At the binary-encounter-Bethe (BEB) theory on G0W0 levels//ωB97X-D3(BJ) level, gaseous WO2(OH)2 (name: dihydroxodioxotungsten) (remark: not checked against measurements) shows a total electron-impact ionization cross section at 12 eV of 0.0352 Å², a total electron-impact ionization cross section at 15 eV of 0.852 Å², a total electron-impact ionization cross section at 20 eV of 3.14 Å², a total electron-impact ionization cross section at 30 eV of 6.58 Å², a total electron-impact ionization cross section at 50 eV of 9.89 Å² and a total electron-impact ionization cross section at 70 eV of 11.1 Å².

At the harmonic transition-state theory on optB88-vdW//rev-vdW-DF2 level, the reaction Si3H8* → SiH3SiH2* + SiH3* on Si-terminated tetragonal MoSi2(112) precovered with 6.5 Br per nm² (1.24 nm² cell) (remark: the same calculation in rev-vdW-DF2 missed its lab check on clean surfaces' barriers; the surface itself rearranges; the layer has a lower arrangement that the search missed; the barrier may be too high, as the path starts above the reactants' lowest state; the layer rearranges into a higher form than its reference, and a lower one may exist) shows a base-10 logarithm of the forward reaction rate constant in s⁻¹ at 200 °C of -9.7, a base-10 logarithm of the forward reaction rate constant in s⁻¹ at 300 °C of -6.1 and a base-10 logarithm of the forward reaction rate constant in s⁻¹ at 400 °C of -3.6.